Zr6In2N in Fm-3m by DFT-PBEsol → D(E) averaged from about 0.2 eV below to about 0.2 eV above EF 1.197 states/eV per atom
Rh4Pt5, (110) film, about 12 Å thick ({100} on the underlying cubic axes) by DFT-HSE06 → D(E) averaged from about 0.2 eV below to about 0.2 eV above EF 1.088 states/eV per atom
MgSc4Al5 in P4/mmm, (110) surface, 4.5 Å film by DFT-PBEsol → D(E) averaged from about 0.2 eV below to about 0.2 eV above EF 1.012 states/eV per atom
Mg2BiN in R-3m, (11-20) surface, 4.9 Å film by DFT-PBEsol (remark: doubtful) → D(E) averaged from about 0.2 eV below to about 0.2 eV above EF 0.328 states/eV per atom
HfCrP (001) in Pnma, 11.2 Å film by DFT-PBEsol → D(E) averaged from about 0.2 eV below to about 0.2 eV above EF 0.751 states/eV per atom, spin polarization P close to the Fermi level 24.47 %, largest on-site spin moment 0.647 Bohr magnetons
CaAgGa4 (110) in C2/m, 15.3 Å film by DFT-PBEsol → D(E) averaged from about 0.2 eV below to about 0.2 eV above EF 0.370 states/eV per atom
PdAu12In6 (0001) in R-3, 8.0 Å film by DFT-r2SCAN (remark: doubtful) → D(E) averaged from about 0.2 eV below to about 0.2 eV above EF 0.266 states/eV per atom
NiAg2Cu4 (11-20) in R3m, 4.0 Å film by DFT-r2SCAN (remark: doubtful) → D(E) averaged from about 0.2 eV below to about 0.2 eV above EF 0.362 states/eV per atom, spin polarization P close to the Fermi level -30.43 %
ZrRhPdAl (100) in I-4m2, 6.2 Å film by SCAN+rVV10 → D(E) averaged from about 0.2 eV below to about 0.2 eV above EF 0.677 states/eV per atom
PtAu3 (11-20) in R-3m, 5.7 Å film by DFT (LDA) → D(E) averaged from about 0.2 eV below to about 0.2 eV above EF 0.490 states/eV per atom
Hf3IrAu2Al3 (10-10) in P-62m, 17.3 Å film by SG4 → D(E) averaged from about 0.2 eV below to about 0.2 eV above EF 0.530 states/eV per atom
CaSc4Pd5 in P4/mmm by r2SCAN+D3(BJ)-ATM → D(E) averaged from about 0.2 eV below to about 0.2 eV above EF 0.533 states/eV per atom
Pt2Pd2Sn (100) in C2/m, 9.4 Å film by r2SCAN+SOC → D(E) averaged from about 0.2 eV below to about 0.2 eV above EF 0.670 states/eV per atom
Bi2Pd in Fm-3m, (110) surface, 9.5 Å film by DFT-PBEsol (remark: doubtful) → D(E) averaged from about 0.2 eV below to about 0.2 eV above EF 0.547 states/eV per atom
Ti3Ni3GeSi2, (10-10) surface slab, about 10 Å thick (on the ordered crystal's own axes), with V for the outermost Si by DFT-PBEsol → D(E) averaged from about 0.2 eV below to about 0.2 eV above EF 0.891 states/eV per atom, spin polarization P close to the Fermi level -3.22 %, largest on-site spin moment 1.657 Bohr magnetons
VNiGa in P-6m2, (11-20) surface, 4.1 Å film by DFT-r2SCAN → D(E) averaged from about 0.2 eV below to about 0.2 eV above EF 1.361 states/eV per atom
AuCu2Zn, (110) film, about 9 Å thick ({101} on the underlying tetragonal axes), with Hg for the outermost Au by DFT (LDA) (remark: doubtful) → D(E) averaged from about 0.2 eV below to about 0.2 eV above EF 0.302 states/eV per atom
Ba3Al2Sn2 in Immm, (100) surface, 9.1 Å film by DFT-HSE06 → D(E) averaged from about 0.2 eV below to about 0.2 eV above EF 0.642 states/eV per atom
ZrCr6Ge6 (10-11) in P6/mmm, 11.5 Å film by DFT (LDA) → D(E) averaged from about 0.2 eV below to about 0.2 eV above EF 0.858 states/eV per atom
Au3Sn2Ge2 (110) in C2/m, 11.3 Å film by DFT-HSE06 → D(E) averaged from about 0.2 eV below to about 0.2 eV above EF 0.301 states/eV per atom
AuInSb in F-43m by DFT-r2SCAN → D(E) averaged from about 0.2 eV below to about 0.2 eV above EF 0.533 states/eV per atom, avg. Fermi velocity vF 8.262 10⁵ m/s
Au2GeBi2 (001) in P-1, 9.0 Å film by HLE17 → D(E) averaged from about 0.2 eV below to about 0.2 eV above EF 0.444 states/eV per atom
YHfP2 (11-20) in R-3m, 5.7 Å film by mBEEF → D(E) averaged from about 0.2 eV below to about 0.2 eV above EF 0.348 states/eV per atom
Zr4GaSi (101) in P4/mcc, 4.1 Å film by DFT-PBEsol → D(E) averaged from about 0.2 eV below to about 0.2 eV above EF 1.352 states/eV per atom